formula  system  theory  remark  ⁷¹Ga quadrupolar coupling constant C_Q [MHz]  quadrupolar asymmetry parameter η_Q
amorphous InGaZnO4 cooled from the melt at 3 K/ps  Ga atom (bonded to 4 O; 3.21 Å from the defect) at interstitial H (charge -1; as a hydroxyl; nearest metals Ga at 2.4 Å, In at 2.7 Å, Ga at 2.7 Å, In at 2.9 Å and Ga at 3.2 Å)  r²SCAN  such values missed their lab check; a learned potential made the glass; it may ionize in a larger cell; metals trap two of the electrons, and in HSE06 such forms are almost never as stable as charge +1  11.8  0.52